Computed values

formula; symmetry; system; functional; result
Na2MgZnB2N4; C222; -; PET-OMat-S (machine-learned potential); formation energy -0.6 eV/atom
SrInO6I; P312; -; GAM; elastic Debye temperature 373.4 K
NbNiGe; I4/mmm; -; PET-OMat-S (machine-learned potential); elastic Debye temperature 432.7 K
Sc3Se2O2; C2/m; -; r²SCAN+D3(BJ); volume 16 Å³/atom
CaSn2Sb; P4/mmm; under biaxial strain of -4.5% in the (001) plane, other dimensions fixed; DFT (r2SCAN); lowest optical phonon at the zone centre (negative if imaginary) 66.81 cm⁻¹
SnSi5; P3m1; -; GFN1-xTB (tight binding); volume 23 Å³/atom
NaMoCl6; R-3; -; OFR2; volume 24 Å³/atom
VRhGe; F-43m; -; mTASK; hole mass (harmonic mean over directions) 1.005 m_e
SrCa5P3At3; Cm; -; DFT (PBEsol); static dielectric constant 13
RbAlSi; P-6m2; -; DFT (PBEsol); elastic Debye temperature 312.5 K
Sr4BrCl7; Pm; -; DFT (PBEsol); bulk modulus 22 GPa
NiInSn; I4/mmm; -; DFT (PBEsol); lowest optical phonon at the zone centre (negative if imaginary) 65.93 cm⁻¹